Simulation summary

hydroxylated (101) face of α-cristobalite (SiO2) bearing 4.9 Q³ silanols per nm², etch step (*O)3SiCl + HF(g) + H2O(g) → (*O)2SiClF + *OH + H2O(g) (HF breaking the Si-O back bond, with H2O as the proton's relay), 1.63 nm² cell | r2SCAN+rVV10 | highest occupied level of the slab relative to the vacuum level before reaction -8.23 eV | vacuum-aligned LUMO level of the starting slab -1.58 eV | difference in outward supercell dipole between the transition state and the starting surface (TS minus surface) 0.25 e Å
Si(100)(2×1) with two F atoms per dimer (one on each Si), etch step (*Si)2(*SiF)CF → the surface without it + CF2(g) (CF2 leaving, with its neighbour's F; C in place of the reacting Si atom), 1.18 nm² cell | r2SCAN+rVV10 (remark: its k-points omit Γ, so the gap may be too wide) | highest occupied level of the slab relative to the vacuum level before reaction -6.78 eV | vacuum-aligned LUMO level of the starting slab -5.40 eV